{"formula": "Hf3Ge", "sg": "P4_2/n", "xc": "r2SCAN", "net spin moment [Bohr magnetons per atom]": 0.00}
{"formula": "Sn2TaSe2", "sg": "Fmm2", "xc": "r2SCAN+rVV10", "net spin moment [Bohr magnetons per atom]": 0.00}
{"formula": "PaGe", "sg": "C2/m", "xc": "r2SCAN", "remark": "the magnetic order is undecided", "net spin moment [Bohr magnetons per atom]": 0.00}
{"formula": "Na2CuTiO4", "sg": "P-1", "xc": "r2SCANh", "remark": "the magnetic order is undecided", "net spin moment [Bohr magnetons per atom]": 0.00}
{"formula": "Co20Si3B6", "sg": "Fm-3m", "xc": "r2SCAN", "net spin moment [Bohr magnetons per atom]": 0.76}
{"formula": "CdZnI4", "sg": "I-4", "xc": "r2SCANh", "net spin moment [Bohr magnetons per atom]": 0.00}
{"formula": "BeSnP2", "sg": "P-4m2", "xc": "r2SCAN", "net spin moment [Bohr magnetons per atom]": 0.00}
{"formula": "Bi12GeO20", "sg": "I23", "xc": "HSE06", "net spin moment [Bohr magnetons per atom]": 0.00}
{"formula": "Na2AgPS4", "sg": "I-42m", "xc": "r2SCAN", "net spin moment [Bohr magnetons per atom]": 0.00}
{"formula": "SrTeO3", "sg": "C2/c", "xc": "HSE06", "net spin moment [Bohr magnetons per atom]": 0.00}
{"formula": "VCrB2", "sg": "Amm2", "xc": "r2SCAN", "net spin moment [Bohr magnetons per atom]": 0.00}
{"formula": "Li2Y2MgZr3N7", "sg": "R3m", "xc": "r2SCAN", "net spin moment [Bohr magnetons per atom]": 0.00}